With r²SCAN+rVV10, we obtain for the reaction O-Ga(NMe2)2* + H2O → O-Ga(NMe2)(OH)* + HNMe2 (co-reactant's ligand exchange; following O-H* + Ga(NMe2)3 → O-Ga(NMe2)2* + HNMe2; the grafted Ga is bonded to one O and one OH of the surface) on hydroxylated wurtzite ZnO(0001) (5.6 bridging OH nm⁻²) (1.08 nm² supercell) (remark: the polar slab has an unscreened field) a product-state bond length of the newly formed Ga–O bond of 1.81 angstrom.